Calculated properties

compound, space group, system, method, mean phonon thermal conductivity κph at 300 K and 20 nm grain size from the Boltzmann transport equation with a machine-learned interatomic potential [W m⁻¹ K⁻¹]
zircon-type scandium orthovanadate, #141, "temperature: 300, grain: 20", "Boltzmann equation in PET-MAD, on a structure that the potential relaxed and DFT didn't", 3.08
BaZrTe3, #62, "temperature: 300, grain: 20", "Boltzmann equation in PET-MAD, on a structure that the potential relaxed and DFT didn't", 0.778
gallium monoarsenide (GaAs), #216, "temperature: 300, grain: 20", "Boltzmann equation in PET-MAD, on a structure that the potential relaxed and DFT didn't", 6.79
AgZnInTe3, #8, "temperature: 300, grain: 20", "Boltzmann equation in PET-MAD, on a structure that the potential relaxed and DFT didn't", 0.887
InGeSe, #166, "temperature: 300, grain: 20", "Boltzmann equation in PET-MAD, on a structure that the potential relaxed and DFT didn't", 2.656
AgZn2InS4, #82, "temperature: 300, grain: 20", "Boltzmann equation in PET-MAD, on a structure that the potential relaxed and DFT didn't", 1.10
Ga2SiTe, #122, "temperature: 300, grain: 20", "Boltzmann equation in PET-MAD, on a structure that the potential relaxed and DFT didn't", 2.65
Mg2Al2S5, #164, "temperature: 300, grain: 20", "Boltzmann equation in PET-MAD, on a structure that the potential relaxed and DFT didn't", 4.281
zinc(II) fluoride (ZnF2), #136, "temperature: 300, grain: 20", "Boltzmann equation in PET-MAD, on a structure that the potential relaxed and DFT didn't", 4.50
dibismuth tetroxide (BiO2), #15, "temperature: 300, grain: 20", "Boltzmann equation in PET-MAD, on a structure that the potential relaxed and DFT didn't", 2.38
AlN, P63mc, "temperature: 300, grain: 20", "Boltzmann equation in PET-OMAD, on a structure that the potential relaxed and DFT didn't", 34.92
TiGeO4, Cmmm, "temperature: 300, grain: 20", "Boltzmann equation in PET-MAD, on a structure that the potential relaxed and DFT didn't", 8.66